Simulation summary

When AuLiTe3Th (space group #63) is calculated with r²SCAN+rVV10 shifted to the HSE06 gap, the refractive index at 589 nm (along a) is 4.33, the refractive index at 589 nm (along b) is 3.65 and the refractive index at 589 nm (along c) is 3.91.
We ran r²SCAN shifted to the HSE06 gap on F6PbSi (space group #166) and found that its refractive index at 589 nm (across c) is 1.61 and its refractive index at 589 nm (along c) is 1.65.
When CuF3Hg (space group #2) is calculated with r²SCAN shifted to the HSE06 gap, the refractive index at 589 nm (at 31° from a) is 1.69, the refractive index at 589 nm (at 43° from b) is 1.74 and the refractive index at 589 nm (at 13° from c) is 1.95.
When AlBa2LiS4 (space group #11) is calculated with r²SCAN+rVV10 shifted to the HSE06 gap, the refractive index at 589 nm (along b) is 2.17, the refractive index at 589 nm (nearly perpendicular to the bc plane) is 2.21 and the refractive index at 589 nm (at 8° from c) is 2.21.
We ran r²SCAN shifted to the HSE06 gap+SOC on BaBiIO6 (space group #149) and found that its refractive index at 589 nm (across c) is 2.09 and its refractive index at 589 nm (along c) is 1.92.
When ZnFeF5·2H2O (space group Imma) is calculated with r²SCAN+U shifted to the HSE06 gap, the refractive index at 589 nm (along a) is 1.53, the refractive index at 589 nm (along b) is 1.50 and the refractive index at 589 nm (along c) is 1.51.
We ran r²SCAN+U shifted to the HSE06 gap on CdF6RbV (space group #74) and found that its refractive index at 589 nm (along a) is 1.53, its refractive index at 589 nm (along b) is 1.49 and its refractive index at 589 nm (along c) is 1.53.
We ran r²SCAN+rVV10 shifted to the HSE06 gap on BaAl2Te4 (space group I4/m) and found that its refractive index at 589 nm (across c) is 2.79 and its refractive index at 589 nm (along c) is 2.96.
We ran r²SCAN shifted to the HSE06 gap on KSc(SeO4)2 (space group C2/m) and found that its refractive index at 589 nm (along b) is 1.66, its refractive index at 589 nm (along a) is 1.67 and its refractive index at 589 nm (along c) is 1.69.
When CaCl6CsDy (space group #149) is calculated with r²SCAN+rVV10 shifted to the HSE06 gap, the refractive index at 589 nm (across c) is 1.63 and the refractive index at 589 nm (along c) is 1.62.
When C9H19AlN2 (space group Pmmn) is calculated with r²SCAN+rVV10 shifted to the HSE06 gap, the refractive index at 589 nm (along a) is 1.58, the refractive index at 589 nm (along b) is 1.90 and the refractive index at 589 nm (along c) is 1.71.
We ran r²SCAN+rVV10 shifted to the HSE06 gap on RbS2Tl (space group #140) and found that its refractive index at 589 nm (across c) is 2.52 and its refractive index at 589 nm (along c) is 2.79.
When CdO4Zn3 (space group #156) is calculated with r²SCAN shifted to the HSE06 gap, the refractive index at 589 nm (across c) is 2.19 and the refractive index at 589 nm (along c) is 2.46.
We ran r²SCAN+U shifted to the HSE06 gap on CoCsF6 (space group #12) and found that its refractive index at 589 nm (at 25° from c) is 1.79, its refractive index at 589 nm (at 60° from a) is 1.81 and its refractive index at 589 nm (along b) is 1.81.
We ran r²SCAN+U shifted to the HSE06 gap on CuF8MnNa2 (space group #12) and found that its refractive index at 589 nm (at 3° from a) is 1.47, its refractive index at 589 nm (along b) is 1.53 and its refractive index at 589 nm (nearly perpendicular to the ab plane) is 1.57.
When Ba6Nb2O11 (space group P1) is calculated with r²SCAN shifted to the HSE06 gap, the refractive index at 589 nm (at 23° from b) is 2.02, the refractive index at 589 nm (at 51° from a) is 2.03 and the refractive index at 589 nm (nearly perpendicular to the ab plane) is 2.04.